Calculated properties

r²SCAN-D4//ωB97X-D3(BJ) run on the gas-phase dissociative electron attachment e⁻ + W(vtms)(CO)4 → W(vtms)(CO)3⁻ (rearranged) + CO, vtms: vinyltrimethylsilane (remark: not checked against measurements) finished: thermochemical threshold energy at 0 K = 0.07 eV
CCSD(T)//ωB97X-D3(BJ) run on gas-phase reaction e + WCl5(OH) → WCl4(OH) + Cl⁺ + 2e (remark: not checked against measurements; some of this molecule's thresholds have a large triples correction) finished: thermochemical threshold energy at 0 K = 14.97 eV
CCSD(T)//ωB97X-D3(BJ) run on gas-phase dissociative electron attachment e⁻ + Ge(NMe2)2 → Ge(NMe2)⁻ + NMe2 (remark: not checked against measurements; a ground state's spin is unsure) finished: thermochemical threshold energy at 0 K = 2.65 eV
ωB97M-V//ωB97X-D3(BJ) run on gas-phase ion-pair formation e⁻ + LaCp2(SH) → LaCp(SH)⁺ + Cp⁻ + e⁻ (remark: not checked against measurements) finished: thermochemical threshold energy at 0 K = 7.73 eV
PBE0-D3(BJ)//ωB97X-D3(BJ) run on gas-phase ion-pair formation e⁻ + VCp(OH) → V(OH)⁺ + Cp⁻ + e⁻ (remark: not checked against measurements) finished: thermochemical threshold energy at 0 K = 9.63 eV
CCSD(T)//ωB97X-D3(BJ) run on gas-phase dissociative electron attachment e⁻ + NiCl2(NHMe2) → NiCl(NHMe2) + Cl⁻ (remark: not checked against measurements) finished: thermochemical threshold energy at 0 K = -0.20 eV
B2GP-PLYP-D3(BJ)//ωB97X-D3(BJ) run on gas-phase dissociative ionization e⁻ + NbCl4(OSiMe3) → NbCl4 + OSiMe3⁺ (rearranged) + 2 e⁻ (remark: not checked against measurements) finished: thermochemical threshold energy at 0 K = 10.23 eV
PBE0-D3(BJ)//ωB97X-D3(BJ) run on gas-phase ion-pair formation e⁻ + CrCp(CO)(NO) → CrCp(NO)⁻ + CO⁺ + e⁻ (remark: not checked against measurements) finished: thermochemical threshold energy at 0 K = 14.07 eV
ωB97M-V//ωB97X-D3(BJ) run on gas-phase dissociative ionization e⁻ + Ti(OMe)3(OSiMe3) → Ti(OMe)3 + OSiMe3⁺ (rearranged) + 2 e⁻ (remark: not checked against measurements) finished: thermochemical threshold energy at 0 K = 10.62 eV
r²SCAN-D4//ωB97X-D3(BJ) run on gas-phase dissociative ionization e⁻ + Ti(SiH3)(NMe2)3 → Ti(SiH3)(NMe2)2⁺ (rearranged) + NMe2 + 2 e⁻ (remark: not checked against measurements; a ground state's spin is unsure) finished: thermochemical threshold energy at 0 K = 9.77 eV
ωB97M-V//ωB97X-D3(BJ) run on gas-phase dissociative ionization e⁻ + Ge(hmds)(OH) → Ge(hmds)⁺ + OH + 2 e⁻, hmds: bis(trimethylsilyl)amido (remark: not checked against measurements) finished: thermochemical threshold energy at 0 K = 10.00 eV
CCSD(T)//ωB97X-D3(BJ) run on fragmentation of gaseous Mn(OH)(CO)3 into Mn(CO)3 and OH⁻ upon electron capture (remark: not checked against measurements; some of this molecule's thresholds have a large triples correction; spin-contaminated) finished: thermochemical threshold energy at 0 K = 2.98 eV
r²SCAN-D4//ωB97X-D3(BJ) run on gas-phase dissociative electron attachment e⁻ + Cu(MeCp)2 → Cu(MeCp)⁻ + MeCp (remark: not checked against measurements) finished: thermochemical threshold energy at 0 K = 1.51 eV
ωB97M-V//ωB97X-D3(BJ) run on gas-phase dissociative ionization e⁻ + ZrCl3(dmae) → ZrCl2(dmae) + Cl⁺ + 2 e⁻, dmae: 2-dimethylaminoethoxo (remark: not checked against measurements) finished: thermochemical threshold energy at 0 K = 17.93 eV
B2GP-PLYP-D3(BJ)//ωB97X-D3(BJ) run on the gas-phase ion-pair formation e⁻ + InH(NMe2) → InH⁻ + NMe2⁺ (rearranged) + e⁻ (remark: not checked against measurements) finished: thermochemical threshold energy at 0 K = 6.61 eV
r²SCAN-D4//ωB97X-D3(BJ) run on gas-phase dissociative electron attachment e⁻ + ScH(iPr)2 → Sc(iPr)2 + H⁻ (remark: not checked against measurements) finished: thermochemical threshold energy at 0 K = 2.52 eV
r²SCAN-D4//ωB97X-D3(BJ) run on dissociative (e,2e) reaction of gas-phase BCl2(NC4H8) leading to neutral BCl2 and structurally rearranged NC4H8⁺, ligand: pyrrolidino (remark: not checked against measurements) finished: thermochemical threshold energy at 0 K = 10.38 eV
B2GP-PLYP-D3(BJ)//ωB97X-D3(BJ) run on gas-phase dissociative ionization e⁻ + MnCp(CO)(CNMe) → MnCp(CNMe) + CO⁺ + 2 e⁻, CNMe: methyl isocyanide (remark: not checked against measurements; a ground state's spin is unsure; spin-contaminated) finished: thermochemical threshold energy at 0 K = 14.92 eV
PBE0-D3(BJ)//ωB97X-D3(BJ) run on gas-phase dissociative ionization e⁻ + B(NH2)(NHtBu)2 → B(NH2)(NHtBu)⁺ + NHtBu + 2 e⁻ (remark: not checked against measurements) finished: thermochemical threshold energy at 0 K = 10.08 eV
B2GP-PLYP-D3(BJ)//ωB97X-D3(BJ) run on the gas-phase dissociative electron attachment e⁻ + Ge(hmds)(OH) → Ge(OH) + hmds⁻, hmds: bis(trimethylsilyl)amido (remark: not checked against measurements) finished: thermochemical threshold energy at 0 K = 1.45 eV
B2GP-PLYP-D3(BJ)//ωB97X-D3(BJ) run on gas-phase dissociative ionization e⁻ + Hf(NiPr2)(OMe)3 → Hf(OMe)3⁺ + NiPr2 + 2 e⁻ (remark: not checked against measurements) finished: thermochemical threshold energy at 0 K = 9.98 eV
ωB97M-V//ωB97X-D3(BJ) run on H⁻ production by DEA to gas-phase MgH(NiPr2) with Mg(NiPr2) as the neutral fragment (remark: not checked against measurements) finished: thermochemical threshold energy at 0 K = 2.39 eV
r²SCAN-D4//ωB97X-D3(BJ) run on gas-phase dissociative ionization e⁻ + AlMe2(hmds) → AlMe(hmds)⁺ (rearranged) + CH3 + 2 e⁻, hmds: bis(trimethylsilyl)amido (remark: not checked against measurements) finished: thermochemical threshold energy at 0 K = 8.69 eV
r²SCAN-D4//ωB97X-D3(BJ) run on gas-phase ion-pair formation e⁻ + PdF(acac) → Pd(acac)⁺ + F⁻ + e⁻, acac: acetylacetonato (remark: not checked against measurements) finished: thermochemical threshold energy at 0 K = 7.78 eV